DFT-r2SCAN predicts that Cu substituting for Ti at the Σ13 (510)[001] symmetric tilt grain boundary in rock-salt TiN (Ti substitutional site, 3.3 Å off the boundary plane, 1 solute/0.91 nm²) (remark: not checked against measurements) has a segregation energy relative to a substitutional site in bulk TiN (negative = favorable segregation) of -0.42 eV.